According to r²SCAN+rVV10, the (20-23) surface plane of hexagonal Cs1 Cu3 Se3 in P63/mcm has a surface energy of 0.20 J/m2.

According to DFT-r2SCAN, tetragonal In2 K1 O3 in I4/mmm has a magnetic moment of 0.00 μB/atom.